Formula & Space group & Theory & Computed band gap [eV] \\
\hline
triclinic AgPbBF₆ & P1 & r²SCAN+rVV10 & 3.56 \\
rhombohedral Cs₃InS₃O₁₂ & R3c & DFT-r2SCAN & 4.97 \\
rhombohedral Ca₂NBr & R3̄m & DFT-HSE06 & 3.55 \\
monoclinic Cu₂CeNa₂Se₄ & C2/m & DFT-HSE06 & 1.03 \\
AgGaOS & P21/c & DFT-HSE06 & 1.92 \\
Li2LaPuF8 & I-4 & DFT-HSE06 & 3.71 \\
Tl2U3S8 & C2/m & DFT-HSE06 & 0.33 \\
trigonal Ca₃Se₂S & P3̄m1 & r²SCAN+rVV10 & 2.45 \\
monoclinic IrNi₃B₂ & C2/m & DFT-r2SCAN & 0.00 \\
Tl3OsF8 & P63mc & DFT-HSE06 & 1.68 \\
rhombohedral SnMnS₂ & R3̄m & DFT-r2SCAN & 0.00 \\
PtAg2Zn3 & Cmmm & DFT-r2SCAN & 0.00 \\